Simulation summary

## hydroxylated ($\bar{1}$11) facet of m-HfO$_{2}$ bearing 2.3 terminal and 2.3 bridging OH groups plus 2.3 adsorbed H$_{2}$O per nm², Cl atom (bonded to Si, and to Hf of the surface; accepting an H bond from O) of intact adsorbed SiMe3Cl, surface concentration Γ = 0.76 nm⁻²
r2SCAN ΔSCF on r2SCAN+rVV10 geometries results
remark: not checked against measurements
Cl 2p3/2 binding energy shift relative to Cl bonded to Si in gas-phase trimethylchlorosilane: -0.33 eV
initial-state part of the Cl 2p3/2 shift (relative to Cl bonded to Si in gaseous SiMe3Cl): 0.98 eV
final-state (screening) part of the Cl 2p3/2 shift (relative to Cl bonded to Si in gaseous SiMe3Cl): -1.31 eV

## bare α-Al$_{2}$O$_{3}$ (0001) substrate, Cl atom (in BCl2; bonded to B, and to Al of the surface) of the adsorbed product of the step BCl3 → BCl2* + Cl*, surface concentration Γ = 0.73 nm⁻²
PBEsol ΔSCF on r2SCAN+rVV10 geometries results
remark: not checked against measurements; the product may have lower forms
Cl 2p3/2 binding energy shift relative to Cl bonded to B in gas-phase BCl$_{3}$: 0.06 eV